{"formula": "AcLaO3", "sg": "P3m1", "xc": "r2SCAN+rVV10", "calculated density [g/cm³]": 8.00, "decomposition energy (negative if stable) [meV per atom]": 8, "cohesive energy (E_coh) [eV atom⁻¹]": 7.01}
{"formula": "CuHg3Be3AlTe8", "sg": "P-4", "xc": "r2SCAN+rVV10", "total magnetic moment per atom [Bohr magnetons per atom]": 0.0}
{"formula": "double perovskite Ba2O6SbSc", "xc": "DFT-r2SCAN", "formation energy [eV atom⁻¹]": -3.0}
{"formula": "Mg4O9V2", "sg": "P-3c1", "xc": "G0W0 from r2SCAN", "theoretical minimum direct band gap (G0W0+SOC) [eV]": 3.95, "theoretical offset of the smallest direct gap above the band gap in G0W0 with SOC [eV]": 0.04}